Simulation summary

CoAgGe$_2$ in Pmn2$_1$
functional: r2SCAN+rVV10
remark: doubtful: it includes the strain energy of another functional's geometry
ΔH$_f$: 0.23 eV atom⁻¹

VRe$_2$Sn in Ama2
functional: MACE-MPA-0 (machine-learned potential)
ΔH$_f$: 0.25 eV atom⁻¹